We ran GGA-PBEsol on In6P3As2Sb (space group P-4m2) (applied [100]–[001] shear of +4.5%) and found that its energy relative to the unstrained cell is 6.069 meV/atom and its shear stress is 1.565 GPa.
We ran LDA on TaN (space group P-6m2) and found that its transverse speed of sound in a polycrystal is 4.143 km/s and its elastic Debye temperature is 624.3 K.
When CuCo2InO4 (space group C2/m) (+2% biaxial strain parallel to (001), zero out-of-plane strain) is calculated with GGA-PBE, the density of states within about 0.2 eV of the Fermi level is 0.476 states/eV per atom, the energy relative to the unstrained cell is 9.409 meV/atom and the mean in-plane stress, positive in tension is 5.963 GPa.
We ran bond-order (force field) on Cd5SeTe4 (space group R3m) (-3.6% biaxial strain parallel to (0001), zero out-of-plane strain) and found that its energy relative to the unstrained cell is 24.98 meV/atom and its mean in-plane stress, positive in tension is -3.547 GPa.
When InAl3N4 (space group Pm) is calculated with PBEsol0, the theoretical smallest direct gap is 3.880 eV.
When InGaAs2 (space group P3m1) (with the lattice vectors of InGaSb2) is calculated with GGA-PBE (remark: doubtful), the shear modulus (Hill average) is 20.24 GPa, the Young's modulus (Hill average) is 41.40 GPa, the elastic constant C11 is 42.18 GPa, the elastic constant C12 is 3.43 GPa, the elastic constant C13 is -2.28 GPa and the elastic constant C33 is 48.00 GPa.
When Al2B2N3As (space group P3m1) is calculated with rev-vdW-DF2, the lattice constant a is 2.770 Å, the lattice constant c is 12.60 Å, the density is 3.818 g/cm³ and the mean distance to the nearest neighbour is 1.762 Å.
We ran GGA-PBE on KSn3P3 (space group Pnma) (-1.2% uniaxial strain along [010]) and found that its lattice constant a is 10.45 Å, its lattice constant b is 3.958 Å, its lattice constant c is 19.91 Å, its density is 3.938 g/cm³, its mean distance to the nearest neighbour is 2.677 Å and its shortest distance from K to its first shell of neighbours is 3.323 Å.